Crystal; Symmetry; Method; TiTaRu4Al2–TiNbRu4Al2 mixing energy (P4/mmm endmembers as reference) [meV atom⁻¹]
Ti2TaNbRu8Al4; I4/mmm; GGA-PBE; 0.028